First-principles data

Task: estimate the DFT (r2SCAN) result for Co2PdNi4 [R-3m].
Answer: formation energy 0.07 eV per atom

Q: What does PBEsol+DMFT give for a (110)-oriented surface of AlIrNbLi [F-43m] (4.3 Å film)?
A: The largest lasting moment of a d shell in the paramagnet is 0.350 μB, the largest instantaneous moment of a d shell is 1.800 μB and the mass enhancement of the quasiparticles is 1.168.

Task: estimate the r²SCAN+rVV10 result for a Zr_Ti center (site 3 of 3) in Ti3PbO7 [P2_1/m] (1 in 12).
Answer: substitution energy -0.66 eV

Q: What does DD-RSH-CAM give for orthorhombic ZnSiN2 [Pna21]?
A: The theoretical widest gap near the Fermi level is 5.614 eV and the theoretical gap between filled and empty levels is 5.614 eV.